First-principles data

Mg diffusion in bulk Mo; RPBE (remark: the same calculation in r2SCAN missed its lab check); substitutional Mg energy relative to the most stable Mg site there: 0.00 eV; energy of the Mg–vacancy pair on the Mo lattice sites above the Mg ground-state configuration there: 2.62 eV